First-principles data

| Compound | Symmetry | System | Functional | Remark | Magnetic moment [μB per atom] |
|---|---|---|---|---|---|
| MnPSe₃ | R3̄ | - | LDA | not the ground state | 0.89 |
| AsMn₂ | - | (100) thin film, t ≈ 7 Å, outermost Mn atoms replaced with Fe | PW91 | - | 1.68 |
| Co₅Ge₂Si₃ | C2/m | (100) slab, slab thickness = 17.9 Å | r2SCAN | - | 0.26 |
| As₂CsFe₂ | I4/mmm | (101) slab, slab thickness = 3.6 Å | PBEsol | - | 0.87 |